Computed values

r2SCAN+rVV10 run on KSe3SiTl in C2/m finished: 4p orbital population per Se atom (occupied states) = 4.6, barycentre of the filled part of the Se 4p band referenced to the valence band edge E_v = -1.99 eV
r2SCAN meta-GGA run on CuLaPd4Zn2 in R-3m finished: 3d orbital population per Cu atom (occupied states) = 9.8, Cu 3d-band center vs. E_F (occupied states) = -2.56 eV, 3d orbital population per Zn atom (occupied states) = 10, Zn 3d-band center vs. E_F (occupied states) = -7.33 eV
r2SCAN meta-GGA run on IrSrZn3 in P4/nmm finished: 5d orbital population per Ir atom (occupied states) = 8.7, Ir 5d-band center vs. E_F (occupied states) = -2.33 eV, 3d orbital population per Zn atom (occupied states) = 10, Zn 3d-band center vs. E_F (occupied states) = -7.12 eV
r2SCAN+rVV10 run on (C2H6OS)(CHBr3) in Cc finished: 2p orbital population per C atom (occupied states) = 3.1, barycentre of the filled part of the C 2p band referenced to the valence band edge E_v = -5.20 eV, 1s orbital population per H atom (occupied states) = 0.6, barycentre of the filled part of the H 1s band referenced to the valence band edge E_v = -5.44 eV, 2p orbital population per O atom (occupied states) = 4.8, barycentre of the filled part of the O 2p band referenced to the valence band edge E_v = -2.64 eV